Simulation summary

monoclinic ordered CdS₀.₂Te₀.₈ (Cm, no. 8), aluminum dopant on a cadmium site (site 4 of 5), 1 of 15 replaced | GGA-PBE (remark: doubtful) | substitution energy 0.6 eV
orthorhombic ordered Si₀.₅Ge₀.₅(1 0 0) surface (Pmma, no. 51), film thickness: 9.9 Å, termination: H | DFT-LDA | surface energy relative to the bulk and H2 molecules 0.198 J/m²
triclinic ordered In₂Te₁.₅S₁.₅ (P1, no. 1) | GGA-PBEsol | volume 31 Å³/atom
InBNP (P3m1) | GGA-PBE | volume 14 Å³/atom